Computed values

[r2SCAN+U] Ca2CrWO6 (P-1): elastic constant (C24) = 13.7 GPa, elastic constant (C25) = 2.7 GPa, elastic constant (C26) = -6.1 GPa, elastic constant (C34) = 19.0 GPa, elastic constant (C35) = 3.6 GPa, elastic constant (C36) = 13.4 GPa
[r2SCAN+U] Sr3Mn2TiO9 (P-3m1): mean Bader basin volume (Sr) = 14.8 Å³, mean Bader basin volume (Mn) = 6.5 Å³, mean Bader basin volume (Ti) = 6.6 Å³, mean Bader basin volume (O) = 11.6 Å³